First-principles data

At the r2SCAN level, an O atom (bonded to 1 Ga and 3 Zn; 2.89 Å from the defect) at an O vacancy holding one H (charge -1; as H on metal; the missing O was bonded to 1 In, 1 Ga and 1 Zn; nearest metals Zn at 1.8 Å, In at 2.4 Å, Ga at 2.8 Å, In at 2.9 Å and Zn at 3.0 Å) in low-density amorphous InGaZnO4 (5.53 g/cm³) (remark: not checked against measurements; a learned potential made the glass; metals trap two of the electrons, and in HSE06 such forms are almost never as stable as charge +1; includes a lasting rearrangement of the glass; without the cell's charged background, about 0.2 eV higher per unit of positive charge; with the core hole its sign may differ) shows an initial-state O 1s core-level binding energy shift relative to the O average in the defect-free film of 0.42 eV and an initial-state oxygen 1s core-electron binding energy minus that of the same atom without the defect of -0.14 eV.